DFT results

Compound & System & Theory & Remark & Result \\
\hline
W (110), bare & reaction Hf(MeCp)2Me(OMe) → Hf(MeCp)2(OMe)* + Me* (Hf(MeCp)2Me(OMe) = methoxo(methyl)bis(methylcyclopentadienyl)hafnium) at a full inhibitor layer of ethanol (bound by EtOH → C2H5O* + ½ H2; 6.7 per nm²), 1.48 nm² supercell & rev-vdW-DF2//r2SCAN+rVV10 & not checked against measurements; a product has no bond to the surface, and might desorb; the inhibitors move aside, over an unknown barrier & reaction energy from the separated reactants to the adsorbed products 0.69 eV \\
the reaction SiIN(CH3)2* → SiN(CH3)2* + I* on Si-terminated C54-TiSi2(111) & - & rev-vdW-DF2 & not checked against measurements & ΔE_r (each adsorbed species calculated separately) 0.09 eV \\
decomposition of surface-bound SiHSiH to 2 surface-bound SiH fragments on the Mo(321) facet & - & optB88-vdW//rev-vdW-DF2 & not checked against measurements & ΔE_r (each adsorbed species calculated separately) -0.25 eV \\
amorphous HfSiO4 & reaction Hf-O + NH3 → Hf-NH2 + H-O of one molecule with one Hf-O bond, at one 2.16 Å bond picked as typical, with the attacked Hf bonded to 7 O, and the leaving O to 3 Hf at angles of 90° and 147° to the bond & rev-vdW-DF2 on r2SCAN+rVV10 geometries & the same calculation in r2SCAN+rVV10 missed its lab check on reaction energies; a learned potential made the glass; other bonds change too; the search is unsure in glasses with a metal; the attacked bond doesn't fully break & net reaction energy E_rxn (reference: molecule in vacuum and empty glass matrix, negative values favorable) 0.76 eV \\